Simulation summary

* AlGaSb2(001) covered by AuAl2: r²SCAN interfacial energy 0.802 J m⁻²
* CaGe on Si(110): r²SCAN interfacial energy 0.410 J m⁻²
* CdTe(001) covered by IrSi: r²SCAN interfacial energy 1.30 J m⁻²
* BP(001) covered by V: r²SCAN interfacial energy 0.571 J m⁻²
* In2AsP(110) covered by Ru2Si: r²SCAN interfacial energy 0.961 J m⁻²
* Ta on CdTe(001): r²SCAN interfacial energy 0.688 J m⁻²
* BP(110) covered by Cd: r²SCAN interfacial energy 1.52 J m⁻²
* AlGaAs2(110) covered by MoSi2: r²SCAN interfacial energy 1.86 J m⁻²